First-principles data

Formula & Space group & System & experiment & Functional & Remark & Result \\
\hline
Ta$_3$Cu(221) surface & Pm$\bar{3}$n & - & - & r²SCAN & - & surface energy per unit area 2.44 J m⁻² \\
BaPd$_2$P$_2$ & I4/mmm & - & - & r²SCAN & - & ΔH$_f$ -0.82 eV per atom \\
NaTiPdAgBi2 & I212121 & (001) surface & - & r²SCAN & may be polar & surface energy per unit area 0.59 J m⁻² \\
ilmenite-type ZnTiO$_3$ & R$\bar{3}$ & - & formation enthalpy -309.1 kcal/mol (298 K) & r²SCANh & - & ΔH$_f$ -2.69 eV per atom \\
Li4La3Pt4 & Immm & - & - & r²SCAN & - & ratio of the two largest principal plasma energies (smaller/larger) 0.95; α$_{sol}$ (flat surface) 45 %; daylight transmittance at a film thickness of 10 nm 48 %; plasmonic quality factor −ε$_1$/ε$_2$ at 633 nm 0.28; R(633 nm) 48 %; reflectivity difference ΔR between polarisations at λ = 633 nm 8 points \\
LiAgAl$_2$Se$_4$(100) surface & I$\bar{4}$ & - & - & r²SCAN+rVV10 & - & surface energy per unit area 0.74 J m⁻² \\
AgIn2AsTe2 & I-4m2 & - & - & HSE & - & calculated band gap E$_g$ 0.52 eV \\
TiTa$_2$O$_7$ & C2/m & - & - & r²SCAN+U & - & high-frequency dielectric constant ε$_∞$ 4.68; lowest optical phonon frequency -382 cm⁻¹; highest Γ-point phonon frequency including LO–TO splitting 1053 cm⁻¹; greatest of the three principal refractive indices 2.21; largest principal component of the Born dynamical charge on titanium 10.40 e \\